DFT results

* originally adsorbate-free (101) facet of anatase TiO2 after an uptake of 5.2 HBr per nm², removal of one surface atom as H2O(g), 1.16 nm² cell: RPBE//r²SCAN+rVV10 (remark: not checked against measurements; an upper bound) ΔE_removal at the most favorable site found, with any ligands drawn from the surface 0.78 eV
* wurtzite-phase ZnO(0001), hydroxylated at 5.6 bridging OH per nm², with a subsequently adsorbed load of 5.5 HF per nm², removal of one surface atom as H2O(g), 1.08 nm² cell: HSE06//r²SCAN+rVV10 (remark: not checked against measurements; a rebuilt layer, which a real surface needn't reach; an upper bound; the polar slab has an unscreened field) ΔE_removal at the most favorable site found, with any ligands drawn from the surface 1.18 eV
* Cl adsorbed on clean Pt(110), coverage 4.6 nm⁻², removal of one surface atom as Pt(g), 0.87 nm² cell: rev-vdW-DF2//r²SCAN+rVV10 (remark: not checked against measurements; an upper bound) ΔE_removal at the most favorable site found, with any ligands drawn from the surface 6.12 eV
* bare 2×1-reconstructed diamond(100), dimers symmetric, following hydrogen adsorption to 4.0 × 10¹⁴ cm⁻², removal of one surface atom as CH(g), 1.01 nm² cell: RPBE//r²SCAN+rVV10 (remark: not checked against measurements; an upper bound; its electronic state is in doubt; r2SCAN+rVV10's magnetism here may be an artefact) ΔE_removal at the most favorable site found, with any ligands drawn from the surface 9.82 eV
* H adsorbed on clean Al(100), coverage 6.3 nm⁻², removal of one surface atom as AlH3(g), 1.27 nm² cell: RPBE//r²SCAN+rVV10 (remark: not checked against measurements; an upper bound) ΔE_removal at the most favorable site found, with any ligands drawn from the surface 1.15 eV
* rearranged form of amorphous InGaZnO4 with OH, after adsorbing 6.9 HCl per nm², removal of one surface atom as ZnCl2(g), 1.16 nm² cell: RPBE//r²SCAN+rVV10 (remark: not checked against measurements; a rebuilt layer, which a real surface needn't reach; an upper bound; one patch of a glass that a learned potential made) ΔE_removal at the most favorable site found, with any ligands drawn from the surface 0.66 eV
* initially bare Ag(111), after adsorbing 6.9 Cl per nm², removal of one surface atom as Ag(g), 0.86 nm² cell: r²SCAN+rVV10 (remark: not checked against measurements; an upper bound) ΔE_removal at the most favorable site found, with any ligands drawn from the surface 3.22 eV
* O adsorbed on clean Rh(100), coverage 3.5 nm⁻², removal of one surface atom as Rh(g), 1.15 nm² cell: rev-vdW-DF2//r²SCAN+rVV10 (remark: not checked against measurements; an upper bound) ΔE_removal at the most favorable site found, with any ligands drawn from the surface 6.54 eV
* otherwise bare Y2O3(111) slab in the bixbyite structure carrying 6.2 adsorbed HCl per nm², removal of one surface atom as YCl3(g), 1.94 nm² cell: HSE06//r²SCAN+rVV10 (remark: not checked against measurements; a rebuilt layer, which a real surface needn't reach; an upper bound) ΔE_removal at the most favorable site found, with any ligands drawn from the surface 5.02 eV
* F adsorbed on clean Cu(110), coverage 22.3 nm⁻², removal of one surface atom as CuF2(g), 0.72 nm² cell: RPBE//r²SCAN+rVV10 (remark: not checked against measurements; a rebuilt layer, which a real surface needn't reach; an upper bound) ΔE_removal at the most favorable site found, with any ligands drawn from the surface 0.32 eV
* Br adsorbed on clean Au(100), coverage 8.9 nm⁻², removal of one surface atom as AuBr2(g), 1.34 nm² cell: r²SCAN+rVV10 (remark: not checked against measurements; a rebuilt layer, which a real surface needn't reach; an upper bound) ΔE_removal at the most favorable site found, with any ligands drawn from the surface 1.97 eV
* Si(100)-(2×1), with one H on each dimer atom, after replacing 3.4 H per nm² by F, removal of one surface atom as SiF4(g), 1.18 nm² cell: RPBE//r²SCAN+rVV10 (remark: not checked against measurements; an upper bound) ΔE_removal at the most favorable site found, with any ligands drawn from the surface 4.36 eV
* GaN(10-10), initially unterminated, after 2.0 N/nm² were exchanged for 3 Cl each, removal of one surface atom as GaCl3(g), 0.99 nm² cell: rev-vdW-DF2//r²SCAN+rVV10 (remark: not checked against measurements; an upper bound) ΔE_removal at the most favorable site found, with any ligands drawn from the surface 4.42 eV
* initially bare NiAl(110), after adsorbing 8.7 O per nm², removal of one surface atom as Ni(g), 0.92 nm² cell: rev-vdW-DF2//r²SCAN+rVV10 (remark: not checked against measurements; a rebuilt layer, which a real surface needn't reach; an upper bound; r2SCAN+rVV10's magnetism here may be an artefact) ΔE_removal at the most favorable site found, with any ligands drawn from the surface 4.57 eV
* S adsorbed on clean Mo(100), coverage 2.5 nm⁻², removal of one surface atom as Mo(g), 0.79 nm² cell: RPBE//r²SCAN+rVV10 (remark: not checked against measurements; an upper bound; r2SCAN+rVV10's magnetism here may be an artefact) ΔE_removal at the most favorable site found, with any ligands drawn from the surface 6.16 eV
* hydroxylated α-cristobalite SiO2(101) with 4.9 single silanols per nm², after adsorption of 2.5 HCl per nm², removal of one surface atom as H2O(g), 1.63 nm² cell: rev-vdW-DF2//r²SCAN+rVV10 (remark: not checked against measurements; an upper bound) ΔE_removal at the most favorable site found, with any ligands drawn from the surface 0.78 eV
* initially bare Si0.5Ge0.5(100), with buckled dimers (p(2×2)), after adsorbing 16.3 F per nm², removal of one surface atom as GeF(g), 1.23 nm² cell: RPBE//r²SCAN+rVV10 (remark: not checked against measurements; a rebuilt layer, which a real surface needn't reach; an upper bound; one random arrangement of the alloy) ΔE_removal at the most favorable site found, with any ligands drawn from the surface 2.53 eV
* rearranged form of amorphous Al2O3 with F, after adsorbing 3.6 HF per nm², removal of one surface atom as H2O(g), 1.11 nm² cell: rev-vdW-DF2//r²SCAN+rVV10 (remark: not checked against measurements; a rebuilt layer, which a real surface needn't reach; an upper bound; one patch of a glass that a learned potential made) ΔE_removal at the most favorable site found, with any ligands drawn from the surface 1.56 eV
* Cl-adsorbed InP(110) (θ = 16.3 Cl/nm², initially adsorbate-free surface), removal of one surface atom as InCl(g), 1.47 nm² cell: rev-vdW-DF2//r²SCAN+rVV10 (remark: not checked against measurements; a rebuilt layer, which a real surface needn't reach; an upper bound) ΔE_removal at the most favorable site found, with any ligands drawn from the surface 2.19 eV
* reconstructed fluorinated (010) surface of β-Ga2O3, with F in terminal and bridging sites, following adsorption of 5.8 HF per nm², removal of one surface atom as H2O(g), 1.37 nm² cell: rev-vdW-DF2//r²SCAN+rVV10 (remark: not checked against measurements; a rebuilt layer, which a real surface needn't reach; an upper bound) ΔE_removal at the most favorable site found, with any ligands drawn from the surface 1.24 eV
* F adsorbed on clean Ru(0001), coverage 15.9 nm⁻², removal of one surface atom as Ru(g), 0.76 nm² cell: rev-vdW-DF2//r²SCAN+rVV10 (remark: not checked against measurements; an upper bound) ΔE_removal at the most favorable site found, with any ligands drawn from the surface 7.09 eV
* rearranged form of bare monoclinic HfO2(001), after adsorbing 5.7 HF per nm², removal of one surface atom as HfF4(g), 1.05 nm² cell: HSE06//r²SCAN+rVV10 (remark: not checked against measurements; a rebuilt layer, which a real surface needn't reach; an upper bound) ΔE_removal at the most favorable site found, with any ligands drawn from the surface 4.47 eV
* initially bare RuAl(110), after adsorbing 4.0 O per nm², removal of one surface atom as AlO(g), 1.00 nm² cell: r²SCAN+rVV10 (remark: not checked against measurements; an upper bound; r2SCAN+rVV10's magnetism here may be an artefact; this coverage is unstable against its neighbours, or a lower structure was missed) ΔE_removal at the most favorable site found, with any ligands drawn from the surface 7.42 eV
* initially bare NiSi(010), in the setting Pnma, whose b is the shortest axis, after adsorbing 7.1 I per nm², removal of one surface atom as SiI4(g), 1.13 nm² cell: RPBE//r²SCAN+rVV10 (remark: not checked against measurements; a rebuilt layer, which a real surface needn't reach; an upper bound; the starting surface has a lower form) ΔE_removal at the most favorable site found, with any ligands drawn from the surface 1.46 eV
* clean rutile SnO2(110) surface after O → 2 Cl exchange at 3.1 O sites per nm², removal of one surface atom as SnCl4(g), 1.29 nm² cell: RPBE//r²SCAN+rVV10 (remark: not checked against measurements; an upper bound; sensitive to the slab's thickness) ΔE_removal at the most favorable site found, with any ligands drawn from the surface 1.17 eV
* bixbyite In2O3(111) slab with 4.5 H adatoms per nm² on its originally bare surface, removal of one surface atom as H2O(g), 1.78 nm² cell: HSE06//r²SCAN+rVV10 (remark: not checked against measurements; a rebuilt layer, which a real surface needn't reach; an upper bound; electrons probably enter the slab's conduction band, so it's sensitive to the cell and method; its electronic state is in doubt) ΔE_removal at the most favorable site found, with any ligands drawn from the surface 1.23 eV
* F adsorbed on clean Ir(111), coverage 15.7 nm⁻², removal of one surface atom as IrF4(g), 0.76 nm² cell: r²SCAN+rVV10 (remark: not checked against measurements; an upper bound) ΔE_removal at the most favorable site found, with any ligands drawn from the surface 4.42 eV
* 4H-SiC(0001), with one H on each top Si atom, after replacing 12.2 H per nm² by F, removal of one surface atom as SiF4(g), 0.98 nm² cell: HSE06//r²SCAN+rVV10 (remark: not checked against measurements; a rebuilt layer, which a real surface needn't reach; an upper bound; on the hexagonally stacked one of this polytype's two terraces) ΔE_removal at the most favorable site found, with any ligands drawn from the surface 8.75 eV
* monolayer MoS2 with 8.6 S per nm² replaced by O, removal of one surface atom as MoO3(g), 1.40 nm² cell: HSE06//r²SCAN+rVV10 (remark: not checked against measurements; an upper bound) ΔE_removal at the most favorable site found, with any ligands drawn from the surface 9.57 eV